In5Al3P7As in Cm, +1.5% equibiaxial strain in (001) by PBEsol => strain energy per atom 3.154 meV per atom, average in-plane stress (tensile positive) 1.414 GPa
CdZrO3 in R3c, +1.5% uniaxial strain along [1-100] by MACE-MPA-0 (machine-learned potential) => strain energy per atom 1.590 meV per atom, stress along the uniaxial loading direction (positive for tension) 2.526 GPa
Hf8O13 in R-3, -0.8% equibiaxial strain in (10-10) by PET-MAD-S 1.6+D3(BJ) (machine-learned potential) => strain energy per atom 1.147 meV per atom, average in-plane stress (tensile positive) -1.692 GPa
matlockite (PbFCl) in P4/nmm, -1% biaxial strain in the (100) plane by PBEsol => strain energy per atom 0.947 meV per atom, average in-plane stress (tensile positive) -0.796 GPa
MnFe2Pd4Ni5 in P4mm, -2.4% biaxial strain in the (110) plane by PET-OMat-S (machine-learned potential) => strain energy per atom 12.16 meV per atom, average in-plane stress (tensile positive) -6.877 GPa
CoNiTi2O6 in R3, ε_[0001] = +1.2%, uniaxial by rigid-ion Morse (force field) (remark: not the ground state) => strain energy per atom 1.127 meV per atom, stress along the uniaxial loading direction (positive for tension) 2.860 GPa
ReMn5Pt2 in Amm2, ε_[001] = -1.6%, uniaxial by MACE-MPA-0 (machine-learned potential) => strain energy per atom 2.236 meV per atom, stress along the uniaxial loading direction (positive for tension) -3.305 GPa
Li2HfMoO6 in R3, -1.6% biaxial strain in the (0001) plane by PBEsol => strain energy per atom 5.798 meV per atom, average in-plane stress (tensile positive) -5.099 GPa
SnGeSi4 in P3m1, -0.75% uniaxial strain along [1-100] by PBE => strain energy per atom 0.510 meV per atom, stress along the uniaxial loading direction (positive for tension) -0.935 GPa
ScGaO3 in Cm, -1.6% biaxial strain in the (010) plane by CHGNet 0.3.0 (machine-learned potential) => strain energy per atom 4.314 meV per atom, average in-plane stress (tensile positive) -3.877 GPa
beta-Pb3P2O8, +1% equibiaxial strain in (11-20) by rev-vdW-DF2 => strain energy per atom 0.393 meV per atom, average in-plane stress (tensile positive) 0.725 GPa
Ga2PSb in R3m, under biaxial strain of -3.6% in the (11-20) plane, other dimensions fixed by PBE => strain energy per atom 32.25 meV per atom, average in-plane stress (tensile positive) -5.944 GPa
ScInN2 in R-3m, +2% biaxial strain in the (0001) plane by PET-OMAD-S (machine-learned potential) => strain energy per atom 11.79 meV per atom, average in-plane stress (tensile positive) 7.852 GPa
SrPbTi2O6 in P4/mmm, under biaxial strain of +2% in the (001) plane, other dimensions fixed by LDA => strain energy per atom 12.72 meV per atom, average in-plane stress (tensile positive) 8.724 GPa
Ag2PbO2 in C2/c, +1.5% equibiaxial strain in (001) by vdW-DF-cx => strain energy per atom 0.915 meV per atom, average in-plane stress (tensile positive) 0.587 GPa
MoTeSe in R3m, +1% equibiaxial strain in (0001) by MACE-MPA-0+D3(BJ) (machine-learned potential) => strain energy per atom 1.953 meV per atom, average in-plane stress (tensile positive) 1.410 GPa
BiSb3Se3Te3 in R3m, +0.8% equibiaxial strain in (001) by PBE+D3(BJ) => strain energy per atom 0.898 meV per atom, average in-plane stress (tensile positive) 0.607 GPa
MgZn3O4 in P-4m2, ε_[110] = +1.5%, uniaxial by rigid-ion Morse (force field) => strain energy per atom 0.361 meV per atom, stress along the uniaxial loading direction (positive for tension) 0.685 GPa
MgZn4O5 in P3m1, -0.5% equibiaxial strain in (0001) by PBEsol => strain energy per atom 0.475 meV per atom, average in-plane stress (tensile positive) -1.058 GPa
Ti3AlN in Pm-3m, -0.75% biaxial strain in the (001) plane by r²SCAN => strain energy per atom -0.089 meV per atom, average in-plane stress (tensile positive) 1.160 GPa
Ga2AlP2N in P3m1, -0.5% biaxial strain in the (11-20) plane by PBEsol => strain energy per atom 0.546 meV per atom, average in-plane stress (tensile positive) -0.967 GPa
Ta2N in P-31m, ε_[0001] = +2.4%, uniaxial by PBE (remark: doubtful) => strain energy per atom 7.422 meV per atom
Al2NP in R3m, -0.5% uniaxial strain along [1-100] by PBEsol => strain energy per atom 0.133 meV per atom, stress along the uniaxial loading direction (positive for tension) -0.641 GPa
CuO, 2D slab, uniaxial strain εyy = +2.4%, y in-plane and ⊥ shortest lattice vector by LDA (remark: doubtful) => strain energy per atom 5.441 meV per atom
CdZnSeTe in Pm, under biaxial strain of +2% in the (001) plane, other dimensions fixed by Stillinger-Weber (force field) => strain energy per atom 8.739 meV per atom, average in-plane stress (tensile positive) 2.419 GPa
Pb2STe in R-3m, +0.5% equibiaxial strain in (11-20) by PBEsol => strain energy per atom 0.417 meV per atom, average in-plane stress (tensile positive) 0.475 GPa
4H-SiC in P63mc, +3% equibiaxial strain in (0001) by SevenNet-0 (machine-learned potential) => strain energy per atom 26.82 meV per atom, average in-plane stress (tensile positive) 13.08 GPa
LuGa3O6 in Cm, +2.4% biaxial strain in the (010) plane by SevenNet-0 (machine-learned potential) => strain energy per atom 11.01 meV per atom, average in-plane stress (tensile positive) 5.949 GPa
ilmenite-type MnSnO3, +1.5% equibiaxial strain in (0001) by rigid-ion Morse (force field) => strain energy per atom 5.156 meV per atom, average in-plane stress (tensile positive) 4.435 GPa
Zn3S2Se in P3m1, +4.5% biaxial strain in the (0001) plane by PET-OMAD-S (machine-learned potential) => strain energy per atom 34.28 meV per atom, average in-plane stress (tensile positive) 5.675 GPa
SrCaO2 in R-3m, ε_[0001] = +1.2%, uniaxial by rigid-ion Morse (force field) => strain energy per atom 0.652 meV per atom, stress along the uniaxial loading direction (positive for tension) 1.197 GPa
Al4PAs3 in Pmm2, +1.5% equibiaxial strain in (001) by PET-MAD-S 1.6+D3(BJ) (machine-learned potential) => strain energy per atom 3.325 meV per atom, average in-plane stress (tensile positive) 1.593 GPa